{"formula": "amorphous InGaZnO4 with a low mass density of 5.53 g cm⁻³", "case": "O atom (bonded to 1 In and 2 Ga at 1.86 to 2.20 Å), melt-quench model no. 1, without defects", "xc": "r2SCAN with semicore states", "remark": "such values missed their lab check; a learned potential made the glass", "¹⁷O quadrupolar coupling constant C_Q [MHz]": 4.23}